Simulation summary

Formula	Space group	Case	Functional	Remark	Result	observed
rhombohedral ordered CdS0.5Te0.5	R3m, no. 160	-	DFT-HSE06	-	lattice constant a 4.396 Å; lattice constant c 43.26 Å; density 5.292 g/cm³; mean distance to the nearest neighbour 2.644 Å	-
tetragonal LaGa2Sb	P4/mmm, no. 123	-	DFT-HSE06	-	density of states within about 0.2 eV of the Fermi level 0.324 states/eV per atom	-
tetragonal CdPb4Te5	I4/mmm, no. 139	-	DFT-r2SCAN	-	formation energy -0.47 eV/atom	-
hexagonal HfZrSbN	P-6m2, no. 187	-	MACE-MPA-0 (machine-learned potential)	-	formation energy -1.08 eV/atom	-
cubic HfNb3C4	Pm-3m, no. 221	-	DFT-r2SCAN	without LO-TO splitting	highest zone-center phonon frequency 641 cm-1	-
tetragonal SrAcInO4	I4mm, no. 107	-	SevenNet-0+D3(BJ) (machine-learned potential)	-	lowest optical phonon at the zone centre (negative if imaginary) 18.34 cm⁻¹	-
cubic Mg2Si	Fm-3m, no. 225	+1.5% shear strain between [001] and [110]	DFT-HSE06	-	calculated smallest direct gap 2.516 eV	unstrained Mg2Si (Fm-3m): smallest direct gap 2.17 eV
CuAl2-type FeGe2	-	+1.6% biaxial strain in the (110) plane	DFT-r2SCAN	-	net magnetic moment 0.60 μB/atom	-